DFT results

Formula & Symmetry & System & Method & Remark & Result \\
\hline
amorphous SiO$_2$ with a surface OH density of 4.1 nm⁻² & - & etch step (*O)3SiF + PF5(g) → (*O)2SiF2 + *OPF4 (PF5 breaking the Si-O back bond), at the Si that starts bonded to F at 1.56, O at 1.61, O at 1.62 and O at 1.63 Å, whose 1.61 Å bond breaks, 1.45 nm² cell & r²SCAN+rVV10 & one patch of a glass that a learned potential made; one site of one small amorphous model; the surface is metastable, as it has a lower form; charges from the smooth valence density & Bader charge of the reacting Si atom at the transition state 3.27 e; Bader charge of the reacting O atom at the transition state -1.58 e; Bader charge of the reacting P atom at the transition state 3.84 e; Bader charge of the reacting F atom at the transition state -0.81 e \\
the gas-phase reaction MoO2Br2 + Si(OH)(CH3)(OSiH3)2 → MoO(OSi(CH3)(OSiH3)2)(OH)Br2 & - & second reactant: a molecular model of a silanol beside a methyl; surface modeled: a low-k organosilicate & ωB97X-D3(BJ) & the new group bends back onto the metal, which a surface may not allow & H-O distance (broken bond, in the product) 4.01 Å; H-O Mayer bond order (broken bond, in the product) 0.00; Mo-O distance (new bond in the product) 1.86 Å; Mo-O Mayer bond order (new bond in the product) 1.01; H-O distance (new bond in the product) 0.97 Å; H-O Mayer bond order (new bond in the product) 0.91 \\
non-crystalline Ga-Zn oxide of metal composition Ga:Zn = 1:2 & - & O atom (bonded to 1 Ga and 3 Zn; 2.92 Å from the defect) at interstitial H (charge -1; as a hydroxyl; nearest metals Zn at 2.3 Å, Zn at 2.4 Å, Ga at 2.6 Å, Ga at 2.6 Å and Ga at 2.9 Å) & HSE06 on r²SCAN geometries & such values missed their lab check; a learned potential made the glass; metals trap two of the electrons, and in HSE06 such forms are almost never as stable as charge +1 & quadrupole coupling C_Q of ¹⁷O -2.96 MHz \\
titanium monosilicide & Pnma & interstitial O atom (O$_{\mathrm{i}}$) & RPBE & not checked against measurements & formation energy relative to that of O's most stable site (extreme Ti-rich limit, where a native defect costs no energy) 2.43 eV; formation energy relative to that of O's most stable site (extreme Si-rich limit, where a native defect costs no energy) 0.44 eV; formation energy relative to that of O's most stable site (chemical potentials midway between their two extremes) 0.83 eV \\
native oxide of tungsten, modeled as amorphous WO$_3$ with 4.1 OH per nm² & - & tetrakis(dimethylamido)hafnium adsorbed on a full inhibitor layer of trimethoxy(propyl)silane (bound by Si(nPr)(OMe)3 + H* → SiC5H13O2* + CH4O; 2.0 per nm²), less one molecule per cell,, 1.46 nm² cell, gas at 10 Pa & transition-state theory on optB88-vdW//r²SCAN+rVV10 & not checked against measurements; one patch of a glass that a learned potential made; with estimated vibrations & log10 of the equilibrium fractional coverage by the intact molecule, ignoring reactions (250 °C) -2.5 \\
bilayer of MoSSe (Se-Mo-S from the bottom) on MoSe2 in AbA AcA stacking & - & sites lettered from the bottom, anions in capitals, strained to a common lattice & r²SCAN+rVV10 & not checked against measurements & energy relative to AbA BaB stacking 70.61 meV per unit cell; interlayer spacing between the facing atomic planes 3.847 Å; electrostatic potential step (vacuum above minus below) -727.3 mV \\
an isolated pair of neutral Kr and Re atoms & - & lowest electronic state found, classical scattering by the repulsive part of the potential, by centre-of-mass energy & scalar-relativistic r²SCAN & not checked against measurements & momentum-transfer cross section (at 100 eV) 5.05 Å²; momentum-transfer cross section (at 300 eV) 3.23 Å²; momentum-transfer cross section (at 1000 eV) 1.81 Å²; momentum-transfer cross section (at 3000 eV) 1.00 Å² \\
aqueous B(OH)$_2$-NHSiH$_3$ + HF$_2$⁻ reaction (B–N cleavage, SiBN cluster model) & - & 3 further explicit waters, etchant at 1 mol/L, associative path & DLPNO-CCSD(T)/CBS//B3LYP-D4 plus ωB97M-V/SMD solvation & this method missed its lab check & Gibbs energy of the reactant complex relative to the separated reactants (25 °C) 21.3 kJ/mol; Gibbs energy of the first transition state relative to the separated reactants (B-F forms and H transfer, 25 °C) 72.9 kJ/mol; Gibbs energy of the first intermediate relative to the separated reactants (adduct, 25 °C) 44.1 kJ/mol; Gibbs energy of the second transition state relative to the separated reactants (2 H transfers, 25 °C) 68.3 kJ/mol; Gibbs energy of the second intermediate relative to the separated reactants (adduct, 25 °C) 4.1 kJ/mol; Gibbs energy of the third transition state relative to the separated reactants (B-N breaks, 25 °C) 30.6 kJ/mol \\
the first transition state in the aqueous oxidation of the Si-Si bond of Si(SiH3)(OH)2-SiH3 (a cluster model of silicon) by HO2⁻ & - & 3 further explicit waters, etchant at 1 mol/L, multistep oxidation; at this point: Si-O forms & ωB97M-V/SMD//B3LYP-D4 & - & Si-Si Wiberg bond order (bond to the leaving group) 0.91; intrinsic atomic orbital charge on the central Si 1.10 e; intrinsic atomic orbital charge on the leaving Si 0.32 e; Si-O Wiberg bond order (forming bond) 0.22 \\
As2Se3 & C2/m & interstitial Ta & r²SCAN+rVV10 & the guest may have taken a host atom's site & distance from the Ta atom to its nearest neighbour, Se (charge +3) 2.52 Å \\
half-monolayer (2×1) phase of O in triply coordinated sites on Mo(110) & - & C atom (bonded to O and Ru, and to 2 Mo of the surface) of intact adsorbed tricarbonyl(1,3-cyclohexadiene)ruthenium, coverage 0.89 per nm² & r²SCAN+rVV10 & at best metastable, as a reacted form is lower & bond length C-O 1.23 Å; bond length C-Ru 1.97 Å; shortest bond length C-Mo (to the surface) 2.27 Å; longest bond length C-Mo (to the surface) 2.33 Å; height above the adsorbate-free surface's top heavy atom 0.7 Å \\
reactant complex of the gas-phase oxidative addition Ir(acac)(CO) + H2O → IrH(acac)(OH)(CO) & - & singlet; acac: acetylacetonate & ωB97X-D3(BJ) & - & O-H distance (bond that the reaction breaks) 0.97 Å; O-H Mayer bond order (bond that the reaction breaks) 0.94; Ir-O distance (bond that the reaction forms) 2.13 Å; Ir-O Mayer bond order (bond that the reaction forms) 0.42; Ir-H distance (bond that the reaction forms) 2.49 Å; Ir-H Mayer bond order (bond that the reaction forms) 0.00 \\
α-AlF$_3$, (11$\bar{2}$0) surface & - & reaction Al* + 3 F* + CH4(g) → Al vacancy + AlF2(CH3)(g) + HF(g) at a top Al atom (originally bonded to 5 F), 1.39 nm² cell & rev-vdW-DF2//r²SCAN+rVV10 & r2SCAN+rVV10 missed its lab check on which materials etch & overall reaction energy per atom removed 5.19 eV \\
(100) LiF surface & - & reaction Li* + F* + Zn(C2H5)2(g) → Li(C2H5)* + ZnF(C2H5)(g) at a top Li atom (originally bonded to 5 F), 1.18 nm² cell & HSE06-D3(BJ)//r²SCAN+rVV10 & not checked against measurements & reaction energy of the ligand's uptake 2.41 eV \\
(110)-oriented silicon in which every top surface atom carries one H atom & - & etch step (*Si)(*SiH)2SiF + H2O(g) → (*Si)(*SiH)SiF(OH) + *SiH2 (H2O breaking the Si-Si chain bond), 1.25 nm² cell & r²SCAN+rVV10 & - & Si-O distance at the transition state (a bond that the reaction forms) 1.78 Å; Si-H distance at the transition state (a bond that the reaction forms) 1.77 Å; O-H distance at the transition state (a bond that the reaction breaks) 1.19 Å; Si-Si distance at the transition state (a bond that the reaction breaks) 2.99 Å; lower bound on the transition state's imaginary frequency 1001 cm-1 \\
bare monoclinic ZrO2(-111) & - & surface Zr atom (bonded to 6 O, and to O of the adsorbate; 0.8 Å below the adsorbate-free surface's top heavy atom; one of 2 alike) beside intact adsorbed acetic acid, coverage 0.75 per nm² & r²SCAN+rVV10 & at best metastable, as a reacted form is lower & shortest bond length Zr-O 1.99 Å; longest bond length Zr-O 2.46 Å; bond length Zr-O (to the adsorbate) 2.28 Å \\
the gas-phase dissociative ionization e⁻ + RuI(CO) → RuI⁺ + CO + 2 e⁻ & - & - & r²SCAN-D4//ωB97X-D3(BJ) & not checked against measurements; a ground state's spin is unsure & thermochemical threshold energy at 0 K 9.91 eV \\
a Si dangling bond (backed by two Si and one O) near the interface of HfSiO4 on Si(001) & - & 0.6 Å into the Si from interface 2, the lower (001) face of Si against HfSiO4, total charge 0, reaction: Si• + HF → Si-F + H & r²SCAN+rVV10 & one path at one site in one model; the released atom ends up bonded, not free; not checked against measurements & energy of the initial state relative to the neutral dangling bond alone and HF in the gas -0.51 eV; energy of the final state relative to the neutral dangling bond alone and HF in the gas -1.20 eV; reaction energy from separated reactants to separated products -0.17 eV \\
non-crystalline Si$_3$N$_4$ with 4.3 surface NH$_2$ and 4.3 surface NH per square nanometer & - & reaction Ru(tmm)(CO)3 → Ru(tmm)(CO)2* + CO (Ru(tmm)(CO)3 = tricarbonyl(trimethylenemethane)ruthenium) at a full inhibitor layer of trichloro(propyl)silane (bound by Si(nPr)Cl3 + H* → SiC3H7Cl2* + HCl; 2.6 per nm²), less one molecule per cell,, 1.16 nm² cell & r²SCAN+rVV10 & not checked against measurements; an unconfirmed saddle; its edge-sharing tetrahedra may be unusually reactive; one patch of a glass that a learned potential made; the slab has a lower form & transition-state energy (relative to the separated reactants) 1.56 eV; activation barrier (from the adsorbed state) 2.08 eV; shift of the transition-state energy by the inhibitor (inhibited less uninhibited surface, each at its best site) 0.64 eV \\
GeAsSe & Pnna & interstitial Ni atom (Ni$_{\mathrm{i}}$) & r²SCAN+rVV10 with HSE06 band edges & a lower state may be missing; less sure for a partly filled d or f shell; a charge may not be stable & transition level above valence band (+2/+1) 0.22 eV; transition level below conduction band (+2/+1) 2.05 eV \\
gas-phase reaction Si(OMe)3(OEt) → SiH(OMe)3 + MeCHO & - & - & CCSD(T)//PBE0-D3(BJ) & not checked against measurements & reaction enthalpy at 298 K 185.9 kJ/mol \\
dipolar dissociation (DD) channel e⁻ + BCl$_2$ → Cl⁻ + [BCl]⁺ + e⁻ (gas phase) & - & - & r²SCAN-D4//ωB97X-D3(BJ) & not checked against measurements & thermochemical threshold energy at 0 K 9.88 eV \\
RuAl & Pm-3m & Co on Al's site at the top of the slip by [001] on (110) & r²SCAN & not checked against measurements; the reference site may not be converged; this method probably overstates the magnetism; the straight path's top, though a path that relaxes sideways is lower & segregation energy (on the site nearest the fault plane, negative if bound) 0.461 eV; segregation energy (on the lowest site near the fault, negative if bound) 0.034 eV \\
N_O in amorphous In-Zn oxide (In:Zn = 1:2) & - & at an O site originally bonded to In at 2.11 Å, In at 2.13 Å, In at 2.26 Å, In at 2.32 Å & DD-PBE0 & a learned potential made the glass; not checked against measurements, and a related check on crystals missed; one site in one model; includes a lasting rearrangement of the glass & transition level below conduction band (+1/-1) 0.90 eV; transition level above valence band (+1/-1) 1.83 eV \\
one Cr atom on free-standing graphene with a divacancy whose 4 rim atoms are replaced by N and O in turn & - & - & r²SCAN+rVV10 & not checked against measurements; the atom falls into the opening, which then holds it; leaving the opening costs more & barrier to pass through the sheet from where it lands 0.00 eV \\
baddeleyite-type hafnium(IV) oxide & - & interstitial N atom next to Ti on the Hf site (N$_{\mathrm{i}}$–Ti$_{\mathrm{Hf}}$), charge +1, C1 symmetry, local vibrational mode: the only one & PBEsol at r²SCAN's lattice & its lab check passed, but had no case like this & harmonic wavenumber 904 cm-1 \\
single Ta atom on freestanding 1T-SnS$_2$ monolayer with one S vacancy in the top S layer & - & - & RPBE on r²SCAN+rVV10 geometries & the same calculation in r2SCAN+rVV10 missed its lab check; may not be converged & binding energy (at its deepest site, against the free atom, positive if bound) 8.51 eV; energy relative to the free atom (at the transition state for passing through) -5.82 eV; energy relative to an adatom on the pristine sheet (at its deepest site) -1.93 eV; energy relative to an adatom on the pristine sheet (at the transition state for passing through) 0.76 eV \\
amorphous multicomponent oxide with In, Ga and Zn cations in a mole ratio of 10:1:1 & - & O atom (of a hydroxyl; neighbours Ga at 1.89 Å (which has 5 O), In at 2.18 Å (5 O); H at 0.976 Å; 0.98 Å from the defect) at interstitial H (charge -1; as a hydroxyl; nearest metals Zn at 2.3 Å, Ga at 2.4 Å, In at 2.6 Å, In at 2.6 Å and In at 2.9 Å) & LAK ΔSCF on r²SCAN geometries & a learned potential made the glass; it may ionize in a larger cell; metals trap two of the electrons, and in HSE06 such forms are almost never as stable as charge +1; includes a lasting rearrangement of the glass; without the cell's charged background, about 0.2 eV higher per unit of positive charge & core-level O 1s binding-energy shift (relative to its element's mean in the defect-free film) 1.96 eV \\
low-density a-InGaZnO$_4$ model with ρ = 5.53 g·cm⁻³ & - & In atom (bonded to 6 O; 3.66 Å from the defect) at an O vacancy holding one H (charge +1; as H on metal; the missing O was bonded to 2 In and 1 Zn; nearest metals In at 1.9 Å, In at 2.0 Å, In at 3.2 Å, Zn at 3.4 Å and In at 3.4 Å) & r²SCAN & not checked against measurements; a learned potential made the glass; includes a lasting rearrangement of the glass; without the cell's charged background, about 0.2 eV higher per unit of positive charge; with the core hole its sign may differ & initial-state In 1s binding-energy shift (relative to its element's mean in the defect-free film) -0.64 eV; initial-state In 1s binding-energy shift (relative to the same atom without the defect) -0.23 eV \\
reactant complex of the gas-phase ligand exchange WH2Cp2 + Al(CH3)3 → WH2(CH3)Cp + Al(CH3)2Cp & - & singlet & ωB97X-D3(BJ) & - & entropy at 298 K and 1 bar relative to the separated reactants -196.1 J/(mol K); W-Al distance (additional bond between the two reactants) 2.94 Å; W-Al Mayer bond order (additional bond between the two reactants) 0.26; H-Al distance (additional bond between the two reactants) 2.04 Å; H-Al Mayer bond order (additional bond between the two reactants) 0.17; total Hirshfeld charge on the first reactant's atoms 0.41 e \\
isolated system of one neutral phosphorus atom and one neutral selenium atom & - & lowest electronic state found, relative to the separate atoms & scalar-relativistic r²SCAN & not checked against measurements & interaction energy (1.8 Å apart) -2.843 eV; interaction energy (2 Å apart) -3.903 eV \\
amorphous phase of Zn$_2$SiO$_4$ & - & reaction Si-O + HF → Si-F + H-O of one molecule with one Si-O bond, at one 1.6 Å bond picked for a low transition state, with the attacked Si bonded to 4 O, and the leaving O to 1 Si and 1 Zn at an angle of 109° to the bond, at the transition state & r²SCAN+rVV10 & a learned potential made the glass; other bonds change too; a higher saddle may lie on the way & Bader charge of the attacked Si 3.22 e; Bader charge of the leaving O -1.46 e; Bader charge of the molecule's F -0.80 e; Bader charge of the transferred H 0.67 e \\